Calculated properties

compound	symmetry	system	functional	electron work function [eV]
Ni2AuIn	I-4m2, tetragonal	(100) facet, 7.6 Å film	DFT-HSE06	4.45